DFT results

Within PBE, lithium nickel dioxide in Imma, orthorhombic is found to have a mean density of states in a window of roughly ±0.4 eV centred on E$_F$ of 0.439 states/eV per atom, a DOS spin polarization near E$_F$ of 27.28 %, a largest single-site spin moment (m$_{max}$) of 0.396 μB and an E − E(R$\bar{3}$m ordering) of 39.79 meV atom⁻¹.
molybdenum monocarbide in P3m1, trigonal (biaxially strained by +1.5% in the (0001) plane) was studied in LDA (remark: doubtful: the average over energy may be far from the value at the Fermi level itself, and can even change the other way), where its mean density of states in a window of roughly ±0.4 eV centred on E$_F$ equals 0.444 states/eV per atom.
Within r2SCAN, Co$_4$NiSi$_{10}$ in C2/m, monoclinic (-1.2% [010] uniaxial strain) is found to have a mean density of states in a window of roughly ±0.4 eV centred on E$_F$ of 0.260 states/eV per atom, a strain energy of 1.304 meV atom⁻¹ and an applied uniaxial stress (σ > 0 for tension) of -2.747 GPa.
MoRuPt4Si6 in Pm (+3.38% shear strain between [010] and [001]) was studied in RPBE, where its mean density of states in a window of roughly ±0.4 eV centred on E$_F$ equals 0.290 states/eV per atom.
CoTi$_2$O$_4$ in Fd$\bar{3}$m, cubic was studied in optB88-vdW, where its mean density of states in a window of roughly ±0.4 eV centred on E$_F$ equals 0.693 states/eV per atom, its DOS spin polarization near E$_F$ equals -63.88 % and its largest single-site spin moment (m$_{max}$) equals 2.150 μB.
Within PBE, Na$_2$Mn$_2$PAs in P4mm, tetragonal (in the ferromagnetic phase) is found to have a mean density of states in a window of roughly ±0.4 eV centred on E$_F$ of 0.579 states/eV per atom, a DOS spin polarization near E$_F$ of -17.58 % and a largest single-site spin moment (m$_{max}$) of 1.562 μB.
Au9Ag2CuIn3 in P3m1 (at 6 GPa) was studied in PBE, where its mean density of states in a window of roughly ±0.4 eV centred on E$_F$ equals 0.314 states/eV per atom.
WMoTe$_4$ in P2$_1$/m, monoclinic (+1.2% [100] uniaxial strain) was studied in PBE+D3(BJ) (remark: doubtful: the average over energy may be far from the value at the Fermi level itself, and can even change the other way), where its mean density of states in a window of roughly ±0.4 eV centred on E$_F$ equals 0.352 states/eV per atom.